DFT results

At the HSE06 (partly with r²SCAN force constants) + T-matrix and Boltzmann transport level, gallium substituting for aluminum in sapphire (aluminum oxide) (BTE-RTA at 300 K, neutral defect density of 1e20 cm^-3) (remark: the same calculation in r2SCAN missed its lab check) shows a phonon frequency (below which 50% of the heat is carried) of 4.4 THz and a phonon mean free path (below which 50% of the heat is carried) of 47 nm.
According to HSE06 (partly with r²SCAN force constants) + T-matrix and Boltzmann transport, silicon substituting for gallium in alpha-gallium(III) oxide (+1 charge state, 1 × 10²⁰ defects per cm³, at 300 K within the relaxation time approximation, excluding scattering by free carriers) (remark: the same calculation in r2SCAN missed its lab check on dopants that give free carriers; the defect's scattering is probably a little low) has a phonon frequency (below which 50% of the heat is carried) of 2.5 THz and a phonon mean free path (below which 50% of the heat is carried) of 59 nm.
According to PBEsol (partly with r²SCAN force constants) + T-matrix and Boltzmann transport, germanium substituting for magnesium in magnesia (+2 charge state, 1 × 10²⁰ defects per cm³, at 300 K within the relaxation time approximation, excluding scattering by free carriers) (remark: the same calculation in r2SCAN missed its lab check on dopants that give free carriers; the defect's scattering is probably a little low) has a phonon frequency (below which 50% of the heat is carried) of 5.9 THz and a phonon mean free path (below which 50% of the heat is carried) of 28 nm.
According to PBEsol (partly with r²SCAN force constants) + T-matrix and Boltzmann transport, yttrium substituting for carbon in 3C-silicon carbide (F4̄3m) (q = +3, Y relaxed off-site, no electron–phonon scattering, defect density 1e20 cm⁻³, T = 300 K, relaxation time approximation) (remark: the same calculation in r2SCAN missed its lab check on dopants that give free carriers; the defect's scattering is probably a little low; may not be converged in the phonon mesh; from a small supercell, whose images affect the defect strongly) has a phonon frequency (below which 50% of the heat is carried) of 1.8 THz and a phonon mean free path (below which 50% of the heat is carried) of 2200 nm.
According to r²SCAN + T-matrix and Boltzmann transport, Fe on Ga's site in zinc-blende GaAs (F-43m) (neutral, 5 unpaired electrons, 1e20 defects/cm³, 300 K, relaxation-time approximation) (remark: this method missed its lab check; leaves out scattering by the defect's spin or reorientation; the change in the bonds probably reaches beyond the atoms calculated) has a phonon frequency (below which 50% of the heat is carried) of 1.7 THz and a phonon mean free path (below which 50% of the heat is carried) of 170 nm.
At the r²SCAN + T-matrix and Boltzmann transport level, boron substituting for germanium in zinc blende Ge₀.₅Si₀.₅ (ordered model, q = -1, n_def = 1×10²⁰ cm⁻³, T = 300 K, BTE-RTA without phonon-carrier scattering) (remark: this method missed its lab check on dopants that give free carriers; the real, disordered material conducts heat much less well) shows a phonon frequency (below which 50% of the heat is carried) of 1.7 THz and a phonon mean free path (below which 50% of the heat is carried) of 920 nm.
At the PBEsol (partly with r²SCAN force constants) + T-matrix and Boltzmann transport level, calcium substituting for zinc in indium gallium zinc oxide (R3m) (ordered structure, neutral defects at 1 × 10²⁰ cm⁻³, 300 K, RTA) (remark: the same calculation in r2SCAN missed its lab check; the real, disordered material conducts heat much less well) shows a phonon frequency (below which 50% of the heat is carried) of 1.6 THz and a phonon mean free path (below which 50% of the heat is carried) of 210 nm.
According to PBEsol (partly with r²SCAN force constants) + T-matrix and Boltzmann transport, Sn on Ge's site in diamond-cubic Ge (Fd-3m) (neutral, 1e20 defects/cm³, 300 K, relaxation-time approximation) (remark: the same calculation in r2SCAN missed its lab check; the host's gap nearly or wholly closes in this functional) has a phonon frequency (below which 50% of the heat is carried) of 1.1 THz and a phonon mean free path (below which 50% of the heat is carried) of 660 nm.
According to r²SCAN + T-matrix and Boltzmann transport, a substitutional gold atom in diamond (carbon) (neutral defect with 3 unpaired electrons, concentration 1 × 10²⁰ cm⁻³, T = 300 K, RTA) (remark: this method missed its lab check; leaves out scattering by the defect's spin or reorientation) has a phonon frequency (below which 50% of the heat is carried) of 13 THz and a phonon mean free path (below which 50% of the heat is carried) of 150 nm.
At the r²SCAN + T-matrix and Boltzmann transport level, chlorine substituting for phosphorus in zinc blende aluminium phosphide (F4̄3m) (+2 charge state, 1 × 10²⁰ defects per cm³, at 300 K within the relaxation time approximation, excluding scattering by free carriers) (remark: this method missed its lab check on dopants that give free carriers; the defect's scattering is probably a little low) shows a phonon frequency (below which 50% of the heat is carried) of 3.5 THz and a phonon mean free path (below which 50% of the heat is carried) of 58 nm.
At the r²SCAN + T-matrix and Boltzmann transport level, germanium substituting for arsenic in indium(III) arsenide (-1 charge state, 1 × 10²⁰ defects per cm³, at 300 K within the relaxation time approximation, excluding scattering by free carriers) (remark: this method missed its lab check on dopants that give free carriers; the defect's scattering is probably a little low; the change in the bonds probably reaches beyond the atoms calculated; the host's gap nearly or wholly closes in this functional) shows a phonon frequency (below which 50% of the heat is carried) of 1.1 THz and a phonon mean free path (below which 50% of the heat is carried) of 400 nm.
At the HSE06 (partly with r²SCAN force constants) + T-matrix and Boltzmann transport level, Fe on Zn's site in wurtzite ZnO (P63mc) (charge +1, 5 unpaired electrons, no free-carrier scattering, 1e20 defects/cm³, 300 K, relaxation-time approximation) (remark: the same calculation in r2SCAN missed its lab check on dopants that give free carriers; the defect's scattering is probably a little low; leaves out scattering by the defect's spin or reorientation) shows a phonon frequency (below which 50% of the heat is carried) of 2.0 THz and a phonon mean free path (below which 50% of the heat is carried) of 170 nm.
At the r²SCAN + T-matrix and Boltzmann transport level, sodium substituting for indium in bixbyite indium(III) oxide (1×10²⁰ cm⁻³ of neutral defects at In(C2) sites, BTE-RTA at 300 K) (remark: this method missed its lab check) shows a phonon frequency (below which 50% of the heat is carried) of 1.3 THz and a phonon mean free path (below which 50% of the heat is carried) of 160 nm.
According to HSE06 (partly with r²SCAN force constants) + T-matrix and Boltzmann transport, silicon substituting for nitrogen in boron nitride (F4̄3m) (-1 charge state, 1 × 10²⁰ defects per cm³, at 300 K within the relaxation time approximation, excluding scattering by free carriers) (remark: the same calculation in r2SCAN missed its lab check on dopants that give free carriers; the defect's scattering is probably a little low) has a phonon frequency (below which 50% of the heat is carried) of 7.3 THz and a phonon mean free path (below which 50% of the heat is carried) of 500 nm.
According to PBEsol (partly with r²SCAN force constants) + T-matrix and Boltzmann transport, an oxygen interstitial in aluminum nitride (BTE-RTA at 300 K, neutral defect density of 1e20 cm^-3) (remark: the same calculation in r2SCAN missed its lab check) has a phonon frequency (below which 50% of the heat is carried) of 3.6 THz and a phonon mean free path (below which 50% of the heat is carried) of 340 nm.
At the PBEsol (partly with r²SCAN force constants) + T-matrix and Boltzmann transport level, Sn on B's site in zinc-blende BP (F-43m) (charge +1, no free-carrier scattering, 1e20 defects/cm³, 300 K, relaxation-time approximation) (remark: the same calculation in r2SCAN missed its lab check on dopants that give free carriers; from a small supercell, whose images affect the defect strongly) shows a phonon frequency (below which 50% of the heat is carried) of 5.9 THz and a phonon mean free path (below which 50% of the heat is carried) of 99 nm.
At the PBEsol (partly with r²SCAN force constants) + T-matrix and Boltzmann transport level, hydrogen substituting for arsenic in aluminum arsenide (q = +2, H relaxed off-site, no electron–phonon scattering, defect density 1e20 cm⁻³, T = 300 K, relaxation time approximation) (remark: the same calculation in r2SCAN missed its lab check on dopants that give free carriers; the defect's scattering is probably a little low) shows a phonon frequency (below which 50% of the heat is carried) of 1.2 THz and a phonon mean free path (below which 50% of the heat is carried) of 280 nm.
At the PBEsol (partly with r²SCAN force constants) + T-matrix and Boltzmann transport level, yttrium substituting for tin in tetragonal rutile stannic oxide (-1 charge state, 1 × 10²⁰ defects per cm³, at 300 K within the relaxation time approximation, excluding scattering by free carriers) (remark: the same calculation in r2SCAN missed its lab check on dopants that give free carriers; the defect's scattering is probably a little low) shows a phonon frequency (below which 50% of the heat is carried) of 2.9 THz and a phonon mean free path (below which 50% of the heat is carried) of 61 nm.
At the r²SCAN + T-matrix and Boltzmann transport level, As on Si's site in beta-Si3N4 (P63/m) (charge +1, no free-carrier scattering, 1e20 defects/cm³, 300 K, relaxation-time approximation) (remark: this method missed its lab check on dopants that give free carriers; the defect's scattering is probably a little low; this method makes the pure crystal's conductivity far too high) shows a phonon frequency (below which 50% of the heat is carried) of 3.5 THz and a phonon mean free path (below which 50% of the heat is carried) of 380 nm.
According to PBEsol (partly with r²SCAN force constants) + T-matrix and Boltzmann transport, a fluorine interstitial in gallium(III) nitride (-1 charge state, 1 × 10²⁰ defects per cm³, at 300 K within the relaxation time approximation, excluding scattering by free carriers) (remark: the same calculation in r2SCAN missed its lab check on dopants that give free carriers; the defect's scattering is probably a little low) has a phonon frequency (below which 50% of the heat is carried) of 2.5 THz and a phonon mean free path (below which 50% of the heat is carried) of 560 nm.
At the PBEsol (partly with r²SCAN force constants) + T-matrix and Boltzmann transport level, Hf on Ge's site in rutile GeO2 (P42/mnm) (neutral, 1e20 defects/cm³, 300 K, relaxation-time approximation) (remark: the same calculation in r2SCAN missed its lab check) shows a phonon frequency (below which 50% of the heat is carried) of 4.2 THz and a phonon mean free path (below which 50% of the heat is carried) of 37 nm.
At the r²SCAN + T-matrix and Boltzmann transport level, a fluorine interstitial in gallium(III) phosphide (-1 charge state, 1 × 10²⁰ defects per cm³, at 300 K within the relaxation time approximation, excluding scattering by free carriers) (remark: this method missed its lab check on dopants that give free carriers; the defect's scattering is probably a little low) shows a phonon frequency (below which 50% of the heat is carried) of 1.6 THz and a phonon mean free path (below which 50% of the heat is carried) of 590 nm.
At the r²SCAN + T-matrix and Boltzmann transport level, Hf on B's site in cubic BAs (F-43m) (charge +1, Hf relaxed off the site, no free-carrier scattering, 1e20 defects/cm³, 300 K, relaxation-time approximation) (remark: this method missed its lab check on dopants that give free carriers) shows a phonon frequency (below which 50% of the heat is carried) of 1.5 THz and a phonon mean free path (below which 50% of the heat is carried) of 640 nm.